A two-dimensional structure of TaSnS4 was studied in DFT-PBE (remark: doubtful), where its electronic density of states near the Fermi level (within about 0.4 eV) equals 0.307 states/eV per atom.

Within DFT-r2SCAN, a neutral Mn-on-Ni antisite in half-Heusler NiMnSb [F-43m] (24-atom cell, from the pure elements) (remark: doubtful: it includes the strain energy of another functional's geometry) is found to have an energy of formation of 2.35 eV.

Neutral O_i in ferroelectric orthorhombic ZrO2 (24-atom cell, Zr-rich) was studied in TPSS (remark: doubtful: it includes the strain energy of another functional's geometry), where its energy of formation equals 6.96 eV.

Within DFT-PBE, the (10-10) surface of wurtzite AlAs [P63mc] (7.0 Å film) is found to have a surface energy of 0.61 J/m^2.

The (001) surface of Sc2AlN3 [Immm] (13.7 Å film) was studied in DFT-PBEsol, where its conduction band minimum below the vacuum level equals 2.82 eV.

Co2Ni3Al5 [Cmmm] was studied in DFT (LDA), where its electronic density of states near the Fermi level (within about 0.4 eV) equals 0.493 states/eV per atom.

Within PBE+D3, Te_Cl in PbFCl-type BaFCl (1 in 8) is found to have a net μ_spin per cell of 1 Bohr magnetons and a maximum atom-resolved spin moment of 0.900 Bohr magnetons.

Within SevenNet-l3i5 (machine-learned potential), the (100) surface of Ni2GeSi [Pmn21] (6.8 Å film) is found to have a surface energy of 1.43 J/m^2.

The (010) surface of orthorhombic VCoSi [Pnma] (7.1 Å film) was studied in DFT-r2SCAN, where its electronic density of states near the Fermi level (within about 0.2 eV) equals 1.165 states/eV per atom.

The (010) surface of γ-Y2Si2O7 (5.4 Å film) was studied in PET-OMAD-S (machine-learned potential), where its surface energy equals 1.11 J/m^2.

The (010) surface of orthorhombic ordered Zr0.5Ti0.5Si2 [Pmmn] (3.6 Å film) was studied in DFT (LDA), where its surface energy equals 1.87 J/m^2.

Within DFT (LDA), a two-dimensional structure of monoclinic ordered Sn0.5Ge0.5Se2 [P2/m] (1 layer) (remark: doubtful: it includes the strain energy of another functional's geometry) is found to have a formation energy from the elements of -0.17 eV atom⁻¹.